Compound	Space group	System	Functional	Remark	Result
clean (2 × 1) Si(001) surface	-	band of the symmetric Si-H stretch of SiH2 bonded to C and Ge (one mode per cell) at the reacting site after the step SiH3CH3(g) → SiH2CH3* + H* (at neighbouring atoms of two dimers in one row (bare Si and bare Ge)), lateral cell size 2.4 nm²	PBEsol	the product may have lower forms	harmonic vibrational wavenumber ν̃ 2135 cm^-1
β-Si3N4(0001) with 6.0 NH2 and 6.0 NH per nm²	-	band of the antisymmetric N-H stretch of weakly hydrogen-bonded NH2 bonded to Si (4 modes per cell) at the reacting site before the step N-H* + Hf(MeCp)2Me(OMe) → N-Hf(MeCp)2(OMe)* + CH4, 1.5 nm² cell	PBEsol	such values missed their lab check in r2SCAN+rVV10	harmonic vibrational frequency (intensity-weighted average) 3509 cm^-1
zinc blende Si0.5Ge0.5	-	H interstitial defect complexed with a H interstitial defect (H_{i}–H_{i}), an ordered alloy, charge 0, C2v symmetry, local vibrational mode: the 2nd highest of 4, mainly a rattling of the whole H2 molecule	r²SCAN	-	ω_harm 699 cm^-1; harmonic vibrational frequency (64-site supercell, single k-point) 726 cm^-1; harmonic vibrational frequency of the doubly deuterated defect (both H → D) 503 cm^-1
GaN(0001) with 0.75 ML NH2 and 0.25 ML NH3 on the top-layer Ga atoms	-	band of the torsion of NH2 bonded to Ga (the 4th highest in wavenumber of 4 such; 2 modes per cell), lateral cell size 1.0 nm²	PBEsol	the slab has an unscreened polarization field; less sure, as it couples to atoms that were held	harmonic vibrational frequency (intensity-weighted average) 363 cm^-1
α-cristobalite SiO2(101) with 4.9 single silanols per nm²	-	band of the Si-O stretch of OH bonded to Si (mixed with the motion of the slab's own bonds; the higher in wavenumber of 2 such; one mode per cell) at the reacting site after the step Hf-O-H* + ZrCl4 → Hf-O-ZrCl3* + HCl (earlier: HfCl4 binds at O-H and loses Cl as HCl, then H2O replaces the grafted group's Cl with OH, releasing HCl (three times)), 1.6 nm² cell	r²SCAN+rVV10	such values missed their lab check in r2SCAN+rVV10; the product may have lower forms	harmonic vibrational wavenumber ν̃ 975 cm^-1; ν̃_harm with H replaced by ²H 948 cm^-1
4H-SiC	-	F replacing C complexed with B replacing Si (FC–BSi), 4H polytype, charge +2, Cs symmetry, local vibrational mode: the 2nd highest of 2, mostly of atoms other than the defect's B and F, in a phonon gap	RPBE at r²SCAN's lattice	its lab check passed, but had no case like this	ω_harm 684 cm^-1
alpha-Al2O3	R-3c	Ge on Al's site next to interstitial H, charge 0, C3 symmetry, local vibrational mode: the highest of 2, mainly a stretch of Ge-H	HSE06 at r²SCAN's lattice	-	ω_harm 2371 cm^-1
H-terminated Ge(100)-(2×1) (one H per dimer atom)	-	band of the skeletal bend at Ge bonded to three Ge and N (mixed with the torsion of CH3 bonded to N; motion of the slab's own bonds; one mode per cell) at the reacting site after the step Ge-H* + SiMe3(NMe2) → Ge-NMe2* + SiHMe3, lateral cell size 1.3 nm²	PBEsol	the product may have lower forms	harmonic vibrational wavenumber ν̃ 288 cm^-1
monoclinic InGaZnO4	P2/m, No. 10	O interstitial complexed with Mg replacing Zn (O_{i}–Mg_{Zn}), Ga and Zn ordered in rows, charge +2, C1 symmetry, local vibrational mode: the only one	RPBE at r²SCAN's lattice	its lab check passed, but had no case like this	ω_harm 838 cm^-1
monoclinic ZrO2	-	H interstitial defect complexed with La replacing Zr (H_{i}–La_{Zr}), charge 0, C1 symmetry, local vibrational mode: the 2nd highest of 2, a bend or wag of H across its bond to O	HSE06 at r²SCAN's lattice	the structure may be metastable in r2SCAN	ω_harm 1087 cm^-1
m-HfO2(-111) surface without adsorbates	-	band of the umbrella of CH3 bonded to Si (3 modes per cell) at the reacting site after the step SiMe3(NMe2) → SiMe3* + NMe2*, lateral cell size 1.3 nm²	rev-vdW-DF2	such values missed their lab check in r2SCAN+rVV10; the product may have lower forms	harmonic vibrational frequency (intensity-weighted average) 1231 cm^-1
bare ruthenium (0001) substrate	-	band of the C-C stretch of CH bonded to two C and Ru (the 2nd highest in wavenumber of 4 such; one mode per cell) at the reacting site after the step aniline → NHPh* + H* (aniline dissociates at a bond to H), lateral cell size 1.0 nm²	r²SCAN+rVV10	such values missed their lab check in r2SCAN+rVV10; the product may have lower forms	harmonic vibrational wavenumber ν̃ 1365 cm^-1; ν̃_harm with H replaced by ²H 1350 cm^-1
gaseous PH2⁻	-	singlet, anion of: phosphorus dihydride	ωB97X-D3(BJ)	-	harmonic wave number ν̃ of vibration 1 of 3 in order of increasing energy 1103 cm^-1; harmonic wave number ν̃ of vibration 2 of 3 in order of increasing energy 2330 cm^-1; harmonic wave number ν̃ of vibration 3 of 3 in order of increasing energy 2331 cm^-1
sinoite (Si2N2O)	-	O vacancy defect complexed with a N-on-O antisite (VO–NO), charge +1, Cs symmetry, local vibrational mode: the 2nd highest of 2, in a phonon gap	HSE06 at r²SCAN's lattice	its lab check passed, but had no case like this; the structure may be metastable in r2SCAN; may lie within the host's longitudinal optical band	ω_harm 802 cm^-1
gaseous RuCl2Br⁺	-	triplet, cation of: bromodichlororuthenium	ωB97X-D3(BJ)	a ground state's spin is unsure	harmonic wave number ν̃ of vibration 1 of 6 in order of increasing energy 37 cm^-1; harmonic wave number ν̃ of vibration 2 of 6 in order of increasing energy 97 cm^-1; harmonic wave number ν̃ of vibration 3 of 6 in order of increasing energy 114 cm^-1; harmonic wave number ν̃ of vibration 4 of 6 in order of increasing energy 354 cm^-1; harmonic wave number ν̃ of vibration 5 of 6 in order of increasing energy 492 cm^-1; harmonic wave number ν̃ of vibration 6 of 6 in order of increasing energy 527 cm^-1